Simulation summary

We ran r2SCAN+rVV10 with HSE06 band edges on cubic aluminum phosphide (111)A grown on rhombohedral cadmium chloride (0001) and found that its VBO (AlP − CdCl<sub>2</sub>) is 1.71 eV and its CBO (AlP − CdCl<sub>2</sub>) is -0.884 eV. When Ibam Ba2ZnAs2(010) on P42/nmc HfO2(101) is calculated with r2SCAN+rVV10 with HSE06 band edges, the VBO (Ba<sub>2</sub>ZnAs<sub>2</sub> − HfO<sub>2</sub>) is 3.63 eV and the CBO (Ba<sub>2</sub>ZnAs<sub>2</sub> − HfO<sub>2</sub>) is -1.56 eV. When I41/amd TiO2(101) on R-3c InF3(01-12) is calculated with r2SCAN+rVV10 with HSE06 band edges, the VBO (TiO<sub>2</sub> − InF<sub>3</sub>) is 2.18 eV and the CBO (TiO<sub>2</sub> − InF<sub>3</sub>) is -0.670 eV. When cubic lead sulfide (100) grown on silicon carbide (110) (F-43m) is calculated with r2SCAN+rVV10 with HSE06 band edges, the VBO (PbS − SiC) is 1.01 eV and the CBO (PbS − SiC) is -0.774 eV.